Computed values

When Pt₂CoIn (P4/mmm, tetragonal) (cell parameters taken from Pt₂AuIn) is calculated with PET-OMat-S (machine-learned potential) (remark: without LO-TO splitting), the highest zone-center phonon is 150 cm-1.

When Zr₃AlC (Pm3̄m, cubic) is calculated with DFT-LDA, the bulk modulus is 151 GPa.